Task: estimate the r2SCAN+rVV10 result for CoTe [P4/nmm].
Answer: largest local moment 1.59 μB, saturation magnetisation μ_0M_s 0.00 T, Fermi-level spin polarization magnitude 0.00 % and energy by which FM order is favored over the best competing order -26 meV per magnetic atom

Task: estimate the HSE result for Fe2TeI3 [P3m1, no. 156].
Answer: largest local moment 3.72 μB and saturation magnetisation μ_0M_s 0.00 T

Task: estimate the r2SCAN+U+rVV10 result for Y2CoSnO6 [R3].
Answer: net magnetic moment μ 0.0 μB per atom

Task: estimate the r²SCAN result for GeO2 (germanium dioxide) [C2/m, no. 12].
Answer: shear elastic modulus 42 GPa and tensile modulus 112 GPa
In experiments on GeO2 (amorphous, vitreous), the Young's modulus is 45 GPa (77 K). In experiments on GeO2 (rutile, P42/mnm), the shear modulus is 150.9 GPa (293 K, Hill average of single-crystal elastic constants, ultrasonic pulse).

Q: What does HSE give for ilmenite-type CuVO3 [R-3, no. 148]?
A: The computed E_g^dir is 1.48 eV.

Task: estimate the r2SCAN+rVV10 result for LaRuF7 [Pna21, no. 33].
Answer: D_calc 5.11 g cm⁻³, E_hull (compound itself excluded from the hull) 6 meV atom⁻¹ and E_coh per atom 5.00 eV atom⁻¹

Task: estimate the r2SCAN+U result for MgMnScO4 [P4122].
Answer: computed bandgap energy 1.7 eV

Task: estimate the r2SCAN+U+rVV10 result for Zn2MnSnO6 [P-31c, no. 163].
Answer: net magnetic moment μ 0.0 μB per atom

Task: estimate the r²SCAN result for Sr2N3H [I41md, no. 109].
Answer: D_calc 4.11 g cm⁻³, E_hull (compound itself excluded from the hull) 16 meV atom⁻¹ and E_coh per atom 4.10 eV atom⁻¹

Q: What does HSE give for Mn5O8 [C2/m]?
A: The computed bandgap energy is 2.7 eV.

Task: estimate the PBEsol+DMFT at 600 K with J = 1 eV and a fixed double counting result for Fe2TiGa [Fm-3m, no. 225] (j: 1.0, double counting: fixed, bands: pbesol, kelvin: 600).
Answer: smaller of the magnetic-ion shares of the valence and conduction band edge states in DMFT, taken as 0 when no gap exists or a wide band sets it 0.00 %

Q: What does r2SCAN+U give for NaMnCrO4 [Imma, no. 74]?
A: The V/N is 11 Å³/atom.